At the ωB97M-V//r²SCAN+rVV10 level, the reaction Te (adatom) + P (top layer) → Te (top layer) + P (adatom) (an adatom's exchange into the top layer) on adsorbate-free GaP(110) (periodic surface cell, 1.25 nm²) (remark: not checked against measurements) shows a reaction energy, E(products) − E(reactants) of 0.68 eV.